Computed values

transition state of OH⁻-mediated Ti-O bond scission in Ti(OH)F₂-OTi(OH)₃ (a TiO₂ cluster model) in aqueous solution, 3 further explicit waters, etchant at 1 mol/L, hydrolysis; at this point: Ti-O breaks by B3LYP-D4/C-PCM => Ti–O distance to the leaving group 2.886 Å, modulus of the imaginary frequency ω_i 88 1/cm
Pca2₁ HfO₂ with Y on 9.38% and V on 9.38% of the cation sites, no applied stress, one quasirandom Hf₂₆Y₃V₃O₆₄ supercell, lowest-energy route found for polarity inversion of 32 f.u., path unconstrained by DFT-PBEsol (remark: not checked against measurements; the path passes a structure below both polar states) => activation barrier for ferroelectric switching 22.6 meV per formula unit
bilayer WSSe along the AbA BcB → AbA CaC sliding path (bottom layer S-W-Se, top layer Se-W-S, read upward), out-of-plane pressure of 4 GPa, stacking labeled bottom to top, anions in uppercase by optB86b-vdW (remark: not checked against measurements; sensitive to the choice of valence shells) => activation energy for interlayer sliding 37.21 meV per unit cell, area-normalized sliding barrier 4.115 meV/Å^2, τ_max for interlayer sliding 1109 MPa
pristine TiN(100) surface, reaction AlMe2(OiPr) → AlMe(OiPr)* + Me* (dissociative adsorption), surface cell area 1.16 nm² by r²SCAN+rVV10 => zero-point energy correction to the adsorption energy before reaction 0.04 eV
amorphous indium gallium oxide with an atomic In:Ga ratio of 1:2, O atom (bonded to 1 In and 2 Ga at 1.84 to 2.15 Å) (the lower in coupling of 2 such), pristine structure from quench run 7 by LAK on r²SCAN geometries (remark: such values missed their lab check; a learned potential made the glass) => electric quadrupole coupling constant C_Q of the O-17 nucleus 4.55 MHz
amorphous multicomponent oxide with In, Ga and Zn cations in a mole ratio of 10:1:1, O atom (bonded to 3 In and 1 Zn; 2.98 Å from the defect) at interstitial H (charge +1; as a hydroxyl; nearest metals In at 2.6 Å, Ga at 2.7 Å, In at 2.7 Å, In at 3.3 Å and In at 3.4 Å) by HSE06 on r²SCAN geometries (remark: such values missed their lab check; a learned potential made the glass; includes a lasting rearrangement of the glass) => electric quadrupole coupling constant C_Q of the O-17 nucleus -4.49 MHz
gaseous CoCp(NH3), name: ammine(cyclopentadienyl)cobalt by binary-encounter-Bethe (BEB) theory on Hartree-Fock orbitals with an ωB97M-V threshold (remark: not checked against measurements) => maximum total EI cross section 18.4 Å²
NiSi₂ [Fm3̄m, no. 225], Nᵢ migration, at the highest-energy saddle point for 3D diffusion, N coordinated by 2 Si and 2 Ni by DFT (r2SCAN) => d_min(N-Si) 1.65 Å, d_min(N-Ni) 2.09 Å, d(N–nearest ideal Si site) 1.37 Å, N jump distance 0.76 Å
clean silicon (100) surface with p(2×2) dimer buckling, band of the rock of CH3 bonded to N (the highest in wavenumber of 3 such; 3 modes per cell) at the reacting site after the step HfCp(NMe2)3 → Hf(C5H5)(NMe2)2* + NMe2*, 1.2 nm² supercell by DFT-PBEsol (remark: not checked against measurements; the product may have lower forms; rough, from few k-points) => in-plane infrared intensity I_x + I_y per cell 34 km/mol
cassiterite (SnO₂), (Nb_{Sn}–In_{Sn}) defect complex, charge +1, spin 1/2, about Cs symmetry, nucleus: In with 6 O at 2.09 to 2.28 Å, part of the defect, 2.28 Å from the atom with the most spin by hybrid DFT (HSE06) => e²Qq/h of ¹¹⁵In 224 MHz, asymmetry parameter η 0.60, Voronoi atomic spin population ρ -0.005 electrons, l = 0 projected spin population in the atom's PAW sphere -0.002 electrons, site-projected net spin of p character (PAW sphere) -0.004 electrons, N_d↑ − N_d↓ in the atom's PAW sphere -0.001 electrons
low-cristobalite SiO₂(101) (single-silanol coverage: 4.9 nm⁻²), band of the Si-O stretch of OH bonded to Si (mixed with the bend of OH bonded to Si; motion of the slab's own bonds; 9 modes per cell) at the reacting site before the step O-SiMe3* + AlCl3 → O-AlCl2* + SiMe3Cl (earlier: SiMe3(NMe2) binds at O-H and loses NMe2 as HNMe2), 1.6 nm² supercell by r²SCAN+rVV10 => avg. bond length (stretching bonds) 1.631 Å, bond-parallel Cartesian force constant k_∥ between the two bonded atoms 26.2 eV/Å², contribution of the assigned motion to the band 55 %
rutile (TiO₂), (F_{O}–F_{O}) defect complex, charge 0, spin 1, about C2 symmetry, nucleus: Ti with 6 O at 2.00 to 2.03 Å, with the most spin, mean of 2 alike by PBEsol on HSE06 geometries => Voronoi atomic spin population ρ 0.379 electrons
diffusion of the pair of substitutional S and a vacancy on Si sites along the coherent interface of C54 TiSi2(001) with O-terminated α-quartz SiO2(0001), matched at 1:1 surface cells, rotated by 0.1°, SiO2 strained by -2.9% and -3.4%, with a the shortest axis and c the longest by RPBE (remark: the same calculation in r2SCAN missed its lab check; an idealized interface) => E_segr vs the same defect in bulk TiSi₂ (<0 = bound) -2.78 eV
pristine GaN(101̄0), surface Ga atom (bonded to 3 N, and to C of the adsorbate; 0.1 Å above the adsorbate-free surface's top heavy atom) beside intact adsorbed AlMe3, θ = 1.01 nm⁻² by r²SCAN on r²SCAN+rVV10 geometries (remark: partly dissociated, with a bond stretched by over 18%; at best metastable, as a reacted form is lower) => Ga Bader charge (ground state) 1.54 e, QTAIM charge of Ga in the presence of the core hole, including the hole's charge 1.84 e
La on Si's site with added H near the interface of nitrided SiO2 on the polar faces of 4H-SiC, 2.9 Å from interface 1 into the 4H-SiC, Si-face (0001) 4H-SiC in contact with nitrided SiO₂ by hybrid DFT (HSE06) (remark: one site in one model; not checked against measurements) => E(+1/0) − E_V in terms of the 4H-SiC valence band edge 0.78 eV, E(0/-1) − E_V in terms of the 4H-SiC valence band edge 2.43 eV
alpha-Al₂O₃ [R3̄c, no. 167], (Mg_{Al}–Ge_{Al}) defect complex, most stable geometry for each charge state by DD-r²SCAN (remark: the pair may not be bound; not checked against measurements) => algebraically smallest eigenvalue of P_ij, the elastic dipole tensor, in the -2 charge state with E_F at the valence-band edge (positive if the crystal expands) 10.8 eV, median eigenvalue of P_ij for q = -2 and E_F = E_v (positive = lattice expansion) 37.5 eV, largest principal value of the elastic dipole tensor in charge state -2 with the Fermi level at the VBM (positive for lattice expansion) 42.1 eV
bare (001)-oriented monoclinic HfO₂ surface, ordered monolayer of the sulfonic acid C6H6O3S (R-SO3H → RSO3* + H*, R = phenyl, H* on a surface anion) by optB88-vdW on rev-vdW-DF2 geometries (remark: this kind of calculation missed its lab check; at one density or more, includes a rearrangement of the surface) => grafting density that minimizes the energy per molecule (candidates 2.53 and 3.79) 2.53 molecules/nm²
gaseous PbOF2, name: difluorooxolead by G0W0@ωB97X-D3(BJ)//ωB97X-D3(BJ) => BE of occupied level 1 (levels counted from the highest, degeneracies grouped) 11.8 eV
amorphous multicomponent oxide with In, Ga and Zn cations in a mole ratio of 2:3:1, Ga atom (with a share of the trapped electrons; neighbours O at 1.85, 1.85 and 1.94 Å; nearest metal In at 2.70 Å; 1.68 Å from the defect) at an O vacancy with one H 2.5 Å away (charge -1; as H on metal; the missing O was bonded to 2 In, 1 Ga and 1 Zn; the metals nearest to the vacant site are In at 1.6 Å, Ga at 1.7 Å, Zn at 2.3 Å, In at 2.6 Å and In at 3.5 Å) by LAK on r²SCAN geometries (remark: such values missed their lab check; a learned potential made the glass; metals trap two of the electrons, and in HSE06 such forms are almost never as stable as charge +1) => ⁷¹Ga quadrupolar coupling constant C_Q 14.0 MHz, electric field gradient asymmetry parameter 0.29
Ni₃Si [Pm3̄m, no. 221], V dissolved, rich limits from the elemental reference phases or the onset of spontaneous vacancy formation, neglecting secondary compound phases by RPBE on r²SCAN geometries (remark: the same calculation in r2SCAN missed its lab check; this route is in doubt) => equilibrium activation energy Q for diffusion via Ni vacancies in the Ni-rich limit, measured from its lowest-energy site 3.54 eV, Si-rich equilibrium activation enthalpy of diffusion via V_Ni, with its most stable site as the zero of energy 1.65 eV
amorphous multicomponent oxide with In, Ga and Zn cations in a mole ratio of 5:1:6, O atom (bonded to 4 Zn; 2.99 Å from the defect) at an O vacancy holding one H (charge -1; as H on metal; the missing O was bonded to 1 In and 2 Zn; nearest metals Zn at 1.9 Å, Zn at 2.0 Å, In at 2.4 Å, In at 2.7 Å and Zn at 2.8 Å) by LAK on r²SCAN geometries (remark: such values missed their lab check; a learned potential made the glass; metals trap two of the electrons, and in HSE06 such forms are almost never as stable as charge +1) => electric quadrupole coupling constant C_Q of the O-17 nucleus -1.47 MHz
ordered Hf₀.₅Zr₀.₅O₂ [Pc, no. 7], Nᵢ defect, spin-polarized, total moment 0 μB at charge state +5 and 1 μB at charge state +4, not the lowest-energy structure but a metastable one at charge state +4 by DFT (r2SCAN) (remark: a lower electronic state was found; one charge is never the lowest (negative U); an unsure charge correction; one vibration describes it poorly; one charge would lose its carrier to a band; a lower structure may be missing; the host also self-traps holes; such barriers missed their lab check, and real ones can be far lower) => classical barrier for hole capture at charge state +4 (configuration-coordinate diagram) 0.57 eV
HI adsorbed on Mo(110) precovered with 3.6 PF3 per nm², 1.12 nm² cell by RPBE//rev-vdW-DF2 (remark: the same calculation in rev-vdW-DF2 missed its lab check on clean surfaces) => E_ads (negative if bound) -0.34 eV
amorphous In-Zn oxide (In:Zn = 1:1), O atom (bonded to 1 In and 3 Zn; 3.93 Å from the defect) at interstitial H (charge -1; as H on metal; nearest metals Zn at 1.7 Å, Zn at 1.8 Å, Zn at 2.8 Å, Zn at 3.1 Å and In at 3.5 Å) by LAK on r²SCAN geometries (remark: such values missed their lab check; a learned potential made the glass; usually not the lowest form at this charge) => electric quadrupole coupling constant C_Q of the O-17 nucleus -1.90 MHz
a Si dangling bond (backed by three N) near the interface of Si3N4 on the polar faces of Al0.25Ga0.75N, 5.1 Å into the amorphous Si3N4 from interface 2, the N face, (000-1), of Al0.25Ga0.75N against Si3N4, total charge 0, reaction: among the atoms of Si-H + NH3, a step that breaks Si-H, Si-H and N-H and forms Si-H, Si-H and H-N by DFT (r2SCAN) (remark: one path at one site in one model; a more direct path may be much lower; not checked against measurements) => E(TS) w.r.t. isolated passivated site (q = 0) + gas-phase NH₃ 2.39 eV
clean (111) surface of palladium, B atom (in B2H5; bonded to 3 H and B, and to 2 Pd of the surface; one of 2 alike) of reacted B2H6 (split into B2H5 (on Pd) and H (on Pd)), θ = 0.95 nm⁻² by r²SCAN ΔSCF on r²SCAN+rVV10 geometries (remark: its lab check passed, but had no case like this; other products may be lower) => B 1s binding energy (referenced to the Fermi level, calibrated to one measured line) 188.70 eV
AlN (wurtzite), Zr content 6.25% of cation sites, compensating cation vacancies 2.08% of cation sites, (0001) layer under equibiaxial strain of -1%, one Al₄₄Zr₃N₄₈ special quasi-random cell, domain-wall-free polarity inversion through the h-BN-like layered structure by DFT-PBEsol (remark: the same calculation in r2SCAN+rVV10 missed its lab check; real films switch at far lower fields) => E_c,int from the path's maximum slope, forward direction 31.5 MV/cm, backward intrinsic coercive field (maximum-slope estimate from the switching path) 31.6 MV/cm
amorphous indium zinc oxide with an atomic In:Zn ratio of 5:1, 12 O atoms (those within 4 Å of the defect) at an O vacancy holding one H (charge +1; as H on metal; the missing O was bonded to 3 In; nearest metals In at 1.9 Å, In at 2.0 Å, In at 2.1 Å, In at 3.6 Å and In at 3.7 Å) by DFT (r2SCAN) (remark: not checked against measurements; a learned potential made the glass; without the cell's charged background, about 0.2 eV higher per unit of positive charge) => initial-state contribution to the mean oxygen 1s binding-energy shift from the same atoms in the absence of the defect 0.14 eV
amorphous multicomponent oxide with In, Ga and Zn cations in a mole ratio of 1:2:1, O atom (neighbours Ga at 1.85 Å (which has 4 O), Ga at 2.08 Å (5 O), In at 2.12 Å (5 O); 2.16 Å from the defect) at an O vacancy (charge +2; the missing O was bonded to 1 In and 3 Ga; nearest metals In at 2.0 Å, Ga at 2.3 Å, Ga at 2.3 Å, Ga at 2.6 Å and Ga at 3.4 Å) by LAK ΔSCF on r²SCAN geometries (remark: not checked against measurements; a learned potential made the glass; includes a lasting rearrangement of the glass; without the cell's charged background, about 0.2 eV higher per unit of positive charge) => O 1s BE shift vs. mean O BE of the defect-free film 0.48 eV
cubic GaP, Mo_{Ga} defect, most stable geometry for each charge state by DD-r²SCAN (remark: not checked against measurements) => E(0/-) - E_VBM 1.48 eV, pressure dependence of the (0/-1) level above E_V, d(E_T − E_V)/dP -8 meV/GPa, pressure coefficient of the depth of the (0/-1) charge transition level below the conduction band edge -10 meV/GPa
V₂N [P3̄1m, no. 162], Mnᵢ migration by optB86b-vdW on r²SCAN geometries (remark: not checked against measurements; a lower path may be missing) => barrier to migration parallel to the (001) plane 1.29 eV, upper bound on the migration barrier for three-dimensional diffusion 1.75 eV, formation energy of the highest transition state for Mn migration, referenced to bulk Mn 4.85 eV
Si₃H₈* dissociation to SiH₃SiHSiH₃* + H* over I-precovered (5.9 nm⁻²), Si-terminated C54-TiSi₂(111), 1.36 nm² surface supercell by optB88-vdW//rev-vdW-DF2 (remark: the same calculation in rev-vdW-DF2 missed its lab check on clean surfaces' barriers; the surface itself rearranges; the layer rearranges into a higher form than its reference, and a lower one may exist; the layer has a lower arrangement that the search missed) => reverse activation barrier from the separately adsorbed products 0.98 eV